DFT results

Crystal & Case & Functional & Remark & Shortest distance from the molecule's Mo to an inhibitor's H [Å] & Height of the precursor's Mo above the undisturbed layer's top heavy atom [Å] & Net Bader charge of the adsorbed molecule [e] \\
\hline
clean molybdenum (110) surface & MoOF4 adsorbed on a full inhibitor layer of butanethiol (bound by BuSH → C4H9S* + ½ H2; 5.9 per nm²), 1.54 nm² cell & r²SCAN+rVV10 & it binds more strongly between the inhibitors; the adsorbed precursor is ionized, so this holds only at about one per cell & 2.66 & 2.7 & -0.63 \\
bare (001) face of TiSi$_2$ in the C54 structure (Strukturbericht notation) & MoO2Cl2 adsorbed on a full inhibitor layer of ethanol (bound by EtOH → C2H5O* + H*; 5.1 per nm²), 1.57 nm² cell & r²SCAN+rVV10 & it binds more strongly between the inhibitors; the slab has a lower form & 3.27 & 2.4 & -0.37 \\
amorphous Si$_3$N$_4$ with 4.3×10¹⁴ cm⁻² NH$_2$ and 4.3×10¹⁴ cm⁻² NH & MoO2Cl2 adsorbed on a full inhibitor layer of benzoic acid (bound by PhCOOH + NH2* → C7H5O2* + NH3; 4.3 per nm²), 1.16 nm² cell & r²SCAN+rVV10 & one patch of a glass that a learned potential made; the slab has a lower form & 3.23 & 1.5 & -0.02 \\
pristine TiN(100) & MoO2Cl2 adsorbed on a full inhibitor layer of 1-hexyne (bound by BuCCH → C6H9* + ½ H2; 5.6 per nm²), less one molecule per cell,, 1.78 nm² cell & r²SCAN+rVV10 & it binds more strongly between the inhibitors & 3.18 & 0.6 & -0.31 \\
a-HfO$_2$ (6.7 OH/nm²) & MoO2Cl2 adsorbed on a full inhibitor layer of ethanol (bound by EtOH + OH* → C2H5O* + H2O; 5.9 per nm²), 1.19 nm² cell & r²SCAN+rVV10 & one patch of a glass that a learned potential made & 2.87 & -0.6 & -0.02 \\
a-Al$_2$O$_3$ (7.2 OH/nm²) & MoO2Cl2 adsorbed on a full inhibitor layer of 1-octanethiol (bound by OctSH + OH* → C8H17S* + H2O; 4.5 per nm²), 1.11 nm² cell & r²SCAN+rVV10 & one patch of a glass that a learned potential made; the slab has a lower form & 2.83 & 0.4 & -0.01 \\
hydroxylated monoclinic ZrO$_2$(-111) with 4.5 bridging OH nm⁻² & MoO2Cl2 adsorbed on a full inhibitor layer of bis(dimethylamino)dimethylsilane (bound by SiMe2(NMe2)2 + H* → SiC4H12N* + C2H7N; 2.3 per nm²), 1.33 nm² cell & r²SCAN+rVV10 & the reference layer relaxed to a lower form & 3.24 & 2.4 & -0.02 \\
a-SiO$_2$ (4.1 OH/nm²) & MoO2Cl2 adsorbed on a full inhibitor layer of dichlorodimethylsilane (bound by SiMe2Cl2 + H* → SiC2H6Cl* + HCl; 2.8 per nm²), 1.45 nm² cell & r²SCAN+rVV10 & one patch of a glass that a learned potential made; the slab has a lower form & 3.15 & 1.0 & -0.01 \\
clean cobalt (0001) surface & MoO2Cl2 adsorbed on a full inhibitor layer of butanethiol (bound by BuSH → C4H9S* + ½ H2; 6.1 per nm²), 1.47 nm² cell & r²SCAN+rVV10 & - & 3.18 & 3.1 & -0.33 \\